First-principles data

| crystal | space group | functional | magnetization M [Bohr magnetons per atom] |
|---|---|---|---|
| K3Mn2Cl7 | I4/mmm, No. 139 | r²SCAN+U | 0.0 |
| Tl2ZnF4 | I4/mmm | r2SCAN | 0.0 |
| LaPtAs | I4_1md, No. 109 | r²SCAN+rVV10 | 0.0 |
| Cs2AuICl6 | C2/m, No. 12 | r²SCAN+rVV10 | 0.0 |
| K2Li2TiS4 | I-42m, No. 121 | r²SCAN+rVV10 | 0.0 |
| CaY2Se4 | Cmmm, No. 65 | r²SCAN+rVV10 | 0.0 |
| Li2CaThSe4 | Pm, No. 6 | rev-vdW-DF2 | 0.0 |
| TaO2Cl2 | C2/c, No. 15 | r²SCAN+rVV10 | 0.0 |
| Sr2FeRuO6 | P-1 | r²SCAN+U | 0.0 |
| Ti3ReFe4 | Im-3m | LDA | 0.3 |
| Cr2F5 (dichromium pentafluoride) | C2/m, No. 12 | r²SCAN+U | 0.0 |
| Ta5Nb6Re3Os4 | Cmmm, No. 65 | r2SCAN | 0.0 |